TiNbSiGe in Cm, (010) face, d_slab = 5.4 Å | PBE | surface formation energy 1.37 J m-2
CoN in F-43m, (110) surface, 4.5 Å film | PW91 (remark: doubtful: it includes the strain energy of another functional's geometry) | surface formation energy 1.19 J m-2
tetragonal CsO2 in I4/mmm, (100) face, d_slab = 4.5 Å | PBE+D3 | surface formation energy 0.29 J m-2
alpha-cristobalite GeO2 in P41212, (001) surface, 7.2 Å film | MACE-MPA-0+D3(BJ) (machine-learned potential) | surface formation energy 1.52 J m-2
GaAl2As3 in P3m1, (11-20) face, d_slab = 10.0 Å | PET-OMat-S (machine-learned potential) | surface formation energy 0.66 J m-2
wurtzite CuCl in P6_3mc, (10-10) face, d_slab = 13.2 Å | MACE-MPA-0+D3(BJ) (machine-learned potential) | surface formation energy 0.10 J m-2
Sc2GaN3 in I4/mmm, (110) face, d_slab = 8.8 Å | r2SCAN (remark: doubtful: it includes the strain energy of another functional's geometry) | surface formation energy 1.12 J m-2
matlockite-type SrFBr in P4/nmm, (100) surface, 10.4 Å film | PBEsol | surface formation energy 0.48 J m-2